Calculated properties

[HSE12] Cd₄HgS₂Se₃(11-20) surface in R3m, t_film = 8.5 Å: electron affinity = 4.08 eV
[PET-OMat-S (machine-learned potential)] Sr₂Rh₄AgSn₃ in P-4m2, neutral Ag-on-Rh antisite (site 2 of 3), 30-atom supercell, referenced to the pure elements: defect formation energy = 1.06 eV